Simulation summary

1. N on O's site in amorphous In-Zn oxide (In:Zn = 5:1), at an O site originally bonded to Zn at 1.93 Å, In at 2.10 Å, In at 2.14 Å, Fermi level at the conduction band minimum, against ½N2 and ½O2: HISS (remark: a learned potential made the glass; not checked against measurements, and a related check on crystals missed; a single hole may be bound too weakly; one site in one model) formation energy of the defect in the 0 charge state 4.58 eV
2. Mo(CH$_{3}$)/Mo(110) adsorption system: r²SCAN+rVV10//rev-vdW-DF2 (remark: the same calculation in rev-vdW-DF2 missed its lab check) formation energy (reference species: Mo(s), CH$_{4}$(g), H$_{2}$(g)) 1.40 eV